Computed values

Hf3CdC (Cmcm) | DFT (r2SCAN) | density of states within about 0.2 eV of the Fermi level 0.486 states/eV per atom
rhombohedral Mg$_4$Rh$_2$IrAu intermetallic (R$\bar{3}$m) | mBEEF | density of states within about 0.2 eV of the Fermi level 0.363 states/eV per atom